First-principles data

r2SCAN gives Cs2Ge3Te5 (space group C2/m) a min. internuclear distance of 2.647 Å. r2SCAN+SOC predicts that Pt2CuIn(100) surface (space group I4/mmm) (4.0 Å film) (remark: doubtful) has a DOS near EF (about ±0.2 eV) of 0.460 states/eV per atom. r2SCAN gives Nb5Mo4 (space group P-3m1) a cell volume per atom of 16.8 Å³ per atom. LDA predicts that Ag2BiAlS4 (space group Pmn21) (remark: doubtful: it includes the strain energy of another functional's geometry) has an E_f of -0.50 eV atom⁻¹. PBEsol predicts that Y3Ga2Sn2 (space group C2/m) has a cell volume per atom of 23.9 Å³ per atom. PBEsol predicts that a (010)-cut slab of Ta3Al (about 10 Å thick (on the ordered crystal's own axes), with Ga for the outermost Al) has a workfunction of 4.50 eV. mBEEF gives Cd4ZnSSe4(11-20) surface (space group R3m) (8.4 Å film) (remark: doubtful: it includes the strain energy of another functional's geometry) a surface energy γ of 0.29 J/m^2. PBEsol gives AuInTe2(001) surface (space group I-42m) (13.8 Å film) an electron affinity (EA) of 4.20 eV. PBEsol gives InGa2Al3P6 (space group R3) an E_f of -0.44 eV atom⁻¹. PBEsol+U gives wolframite-type InVO4 (space group P2/c) a theoretical maximum gap around the Fermi energy of 1.867 eV and a theoretical highest occupied to lowest unoccupied eigenvalue gap of 1.867 eV. HSE06 gives the (110) surface of HfAu5Zn4 (space group P4/mmm) (4.4 Å film) a DOS near EF (about ±0.2 eV) of 0.418 states/eV per atom. rev-vdW-DF2 gives neutral Ti on the Te site (next to 1 Mo and 2 W) in W2TiMoTe8 (space group Pmm2) (24-atom cell) a DOS near EF (about ±0.4 eV) of 0.572 states/eV per atom.